First-principles data

orthorhombic PtSi / GGA-PBEsol / mass density 12.44 g/cm^3 / mean NN distance 2.422 angstrom / length of lattice vector a 5.573 angstrom / lattice parameter b 3.608 angstrom / c lattice constant 5.925 angstrom / Pt–neighbour distance averaged over the 10 closest atoms 2.665 angstrom; vs expt.: density 12.4 g/cm³ (orthorhombic, 298 K), a = 5.93 Å (oP8, on the paper's own axes)
ZrSnSSe3 in P3m1, 1/1 SL / PBE+D3(BJ) / mass density 5.425 g/cm^3 / mean NN distance 2.661 angstrom / length of lattice vector a 3.759 angstrom / c lattice constant 11.98 angstrom / Sn–neighbour distance averaged over the 6 closest atoms 2.707 angstrom / Zr–neighbour distance averaged over the 6 closest atoms 2.638 angstrom
SrSeS in Cmmm, 1/1 SL / r²SCAN / mass density 3.795 g/cm^3 / mean NN distance 2.556 angstrom / length of lattice vector a 5.825 angstrom / lattice parameter b 10.24 angstrom / c lattice constant 5.826 angstrom / ⟨dNN⟩ for S 2.133 angstrom
Sc2AlGaN4 in P3m1, 3/3 SL / GGA-PBEsol / mass density 4.021 g/cm^3 / mean NN distance 1.962 angstrom / length of lattice vector a 3.342 angstrom / c lattice constant 31.07 angstrom / Al–neighbour distance averaged over the 4 closest atoms 1.961 angstrom / Ga–neighbour distance averaged over the 4 closest atoms 1.990 angstrom
MoVTe2Se2 in P3m1 / rev-vdW-DF2 / mass density 6.850 g/cm^3 / mean NN distance 2.585 angstrom / length of lattice vector a 3.435 angstrom / c lattice constant 13.28 angstrom / Te–neighbour distance averaged over the 3 closest atoms 2.717 angstrom
Ba2SnPbAs2I2 in Pmm2, 2/2 SL / GGA-PBE / mass density 4.080 g/cm^3 / mean NN distance 3.040 angstrom / length of lattice vector a 4.438 angstrom / lattice parameter b 5.462 angstrom / c lattice constant 33.73 angstrom / Pb–neighbour distance averaged over the 2 closest atoms 2.824 angstrom
CeLaTa2Se2 in P4mm / GGA-PBE / mass density 8.486 g/cm^3 / mean NN distance 2.880 angstrom / length of lattice vector a 3.994 angstrom / c lattice constant 9.798 angstrom / Se–neighbour distance averaged over the 5 closest atoms 2.922 angstrom
HfZrS2Se2 in P3m1, 1 + 1 superlattice / PBE+D3(BJ) / mass density 5.922 g/cm^3 / mean NN distance 2.589 angstrom / length of lattice vector a 3.672 angstrom / c lattice constant 11.81 angstrom / Hf–neighbour distance averaged over the 6 closest atoms 2.604 angstrom / Zr–neighbour distance averaged over the 6 closest atoms 2.619 angstrom